Simulation summary

Mn4Co5Si4 (space group P-43m, No. 215) was studied in r²SCAN, where its formation energy equals -0.26 eV/atom.

GdTiO3 (space group Pnma, No. 62) was studied in r²SCAN+U, where its shear modulus equals 76 GPa and its Young's modulus equals 200 GPa.